formula, space group, case, functional, remark, result
first intermediate in the aqueous cleavage of the Y-O bond of Y(OH)2(H2O)-OSi(OH)3 (a cluster model of a silicate of Y) by HF2⁻, -, "3 further explicit waters, etchant at 1 mol/L, a path on which the metal first binds the new group; at this point: with the bond whole and a new group other than water on the metal", B3LYP-D4/C-PCM, -, Y-O distance (bond to the leaving group) 2.257 Å; Y-F distance (new bond) 2.136 Å; angle between the new bond and the bond to the leaving group 168 degrees
amorphous InGaZnO4, -, "O atom (bonded to 2 Ga and 1 Zn; 3.88 Å from the defect) at an O vacancy holding one H (charge -1; as H on metal; the missing O was bonded to 2 In and 1 Zn; nearest metals In at 2.0 Å, In at 2.1 Å, Zn at 2.4 Å, Ga at 2.8 Å and Ga at 2.9 Å)", r2SCAN, "such values missed their lab check; a learned potential made the glass; metals trap two of the electrons, and in HSE06 such forms are almost never as stable as charge +1", quadrupole coupling C_Q of ¹⁷O 4.14 MHz; field-gradient asymmetry η 0.26
reaction Ni(iPr-amd)* → Ni(CH3CH(CH3)NC(CH3)NC(CH3)CH3)* + H* on Ni-terminated δ-Ni2Si(100) (axes b < a < c), -, "iPr-amd: N,N'-diisopropylacetamidinate", optB88-vdW//rev-vdW-DF2, this method puts whole depositions too far uphill, reaction energy (each species adsorbed separately) 0.21 eV
the gas-phase dissociative ionization e⁻ + Zn(allyl)Me → ZnMe⁺ + allyl + 2 e⁻, -, -, ωB97M-V//ωB97X-D3(BJ), not checked against measurements, thermochemical threshold energy at 0 K 9.70 eV
pristine rutile TiO2(110) after substitution of 2 F for each of 7.8 O/nm², -, 1.15 nm² slab cell, r²SCAN+rVV10, "a rebuilt layer, which a real surface needn't reach; from a provisional projection; sensitive to the slab's thickness", mean F-Ti ICOHP (added F bonded to 2 Ti) -3.22 eV; mean F-Ti bond order ICOBI (added F bonded to 2 Ti) 0.40
β-Ga2O3, "C2/m, No. 12", "F atom occupying an O lattice site next to a N atom occupying an O lattice site, charge +1, spin 1/2, on the O site with 3 Ga at a mean 1.91 Å and the O site with 3 Ga at a mean 1.87 Å, about C1 symmetry, nucleus: F with 2 Ga at 1.92 to 2.17 Å, part of the defect, 2.89 Å from the atom with the most spin", r²SCAN on HSE06 geometries, -, net spin on the atom (in its Voronoi cell) 0.002 electrons
interstitial molecular N2 in amorphous In-Ga-Zn-O with In:Ga:Zn of 2:1:3, -, "next to a cavity, relaxed structure at charge 0: N2 molecule bound to Zn through one N at 2.48 Å, other N not metal-bound, EF at CBM, vs. N2(g)", HSE06, a learned potential made the glass; not checked against measurements; without dispersion; one site in one model, formation energy (charge 0) 2.20 eV
isolated Y⁰–Ru⁰ atom pair, -, "lowest state found, impact parameter b = 0, vs. Ecm", scalar-relativistic CCSD(T), not checked against measurements, distance of closest approach (at 10 eV) 1.499 Å; distance of closest approach (at 30 eV) 1.339 Å; distance of closest approach (at 100 eV) 1.117 Å; distance of closest approach (at 300 eV) 0.904 Å; distance of closest approach (at 1000 eV) 0.666 Å
interstitial O in a non-crystalline In-Ga-Zn mixed oxide (In:Ga:Zn = 5:1:3 by moles of metal), -, "at a site where it rests at charge 0 as a peroxide ion, with O bonded to Zn at 2.02 Å, Zn at 2.10 Å, In at 2.23 Å, and O bonded to Zn at 2.00 Å, In at 2.31 Å, Fermi level at the conduction band minimum, against ½O2", r2SCAN, "a learned potential made the glass; not checked against measurements, and a related check on crystals missed; one site in one model", formation energy (charge 0) 0.42 eV; formation energy (charge -2) -1.01 eV
surface reaction H2O(ads) + Cl(ads) → HCl(ads) + OH(ads) on Mo(321), -, -, harmonic transition-state theory on r²SCAN+rVV10//rev-vdW-DF2, the same calculation in rev-vdW-DF2 missed its lab check on barriers, "log10 of the forward rate constant in s⁻¹ (200 °C, per site at unit coverages) 1.6; log10 of the forward rate constant in s⁻¹ (300 °C, per site at unit coverages) 3.4; log10 of the forward rate constant in s⁻¹ (400 °C, per site at unit coverages) 4.7; log10 of the backward rate constant in s⁻¹ (300 °C, per site at unit coverages) 12.1"
a Si dangling bond (backed by two Ge and one Si) near the interface of HfO2/SiO2 on Si0.75Ge0.25(001) strained to Si, -, "0.6 Å into the Si0.75Ge0.25 from interface 4, the lower (001) face of Si0.75Ge0.25 against SiO2, total charge 0, reaction: Si-H + NH3 → Si-NH2 + H2", HISS, one path at one site in one model; the bonds that change differ from those named; an end point may not be fully relaxed; the path dips below its end; not checked against measurements, energy of the final state relative to the neutral passivated site alone and NH3 in the gas 0.92 eV
"Mg and Si co-doped wurtzite GaN (4.17% and 4.17% of cation sites, respectively)", -, "σ = 0, monodomain, single SQS configuration, Ga44Mg2Si2N48", LDA, the same calculation in r2SCAN+rVV10 missed its lab check, "piezoelectric constant d33 2.9 pm/V; piezoelectric constant d31 -1.5 pm/V; piezoelectric constant d15 -3.5 pm/V; piezoelectric constant d33,f of a clamped film (along c) 2.11 pm/V"
the aqueous equilibrium [ZnF(H2O)5]⁺ + F⁻ ⇌ [ZnF2(H2O)4] + H2O, -, -, ωB97M-V/SMD//B3LYP-D4 with 12 explicit outer waters plus a DLPNO-CCSD(T) correction found without them, the same calculation in ωB97M-V/SMD missed its lab check; the method's mean absolute error on like measurements is 2.3 log units, log10 of the binding constant at 25 °C 1.3
GaN, -, "F in an interstitial position next to F in an interstitial position, lowest formation energy configuration for each q", HSE06, not checked against measurements, "relaxation volume (charge -2, Fermi level at the valence band top) 17.4 Å³; relaxation volume (charge -2, Fermi level at the conduction band bottom) 5.2 Å³; slope of the formation energy with tensile biaxial strain in the (001) plane (charge -2, Fermi level at the valence band top) -174 meV/%; slope of the formation energy with tensile strain under uniaxial stress along [100] (charge -2, Fermi level at the valence band top, minimum over orientations) -66 meV/%; slope of the formation energy with tensile strain under uniaxial stress along [100] (charge -2, Fermi level at the valence band top, maximum over orientations) -47 meV/%"
amorphous SiOCN with 11% H (modelled as Si40O40N18C10H14), -, "one Xe atom, at one cell's lowest site, centred 2.91 Å from the nearest atom of the undisturbed glass, closest contact Xe to H 2.91 Å", r²SCAN+rVV10, not checked against measurements; the glass is a bond-switching model, "solution energy (from the free gas, negative if bound) -0.40 eV; zero-point correction to the solution energy 0.01 eV"
Si(100)-(2×1) with Cl-Si-Si-Cl surface dimers (one Cl per dimer atom), -, "reaction SnCl4 → SnCl3* + Cl* (opening one of the surface's Si-Si bonds), in-plane cell area 1.18 nm², pressure of the gas 10 Pa", transition-state theory on optB88-vdW//r²SCAN+rVV10, "r2SCAN+rVV10 missed its lab check on sticking probabilities; a lower path may exist; its electronic state is in doubt; the product can fall back, so it assumes a further step that takes 1 s", "log10 of the net rate per site in s⁻¹, ignoring competing reactions (150 °C) -25.7; log10 of the net rate per site in s⁻¹, ignoring competing reactions (250 °C) -23.2; log10 of the net rate per site in s⁻¹, ignoring competing reactions (350 °C) -21.5; log10 of the net rate per site in s⁻¹, ignoring competing reactions (450 °C) -20.2"